Calculated properties

When electron-induced dipolar dissociation (DD) of an isolated LiF molecule into Li⁺ and F⁻ is calculated with r2SCAN-D4//ωB97X-D3(BJ) (remark: not checked against measurements), the thermochemical threshold energy at 0 K is 7.84 eV.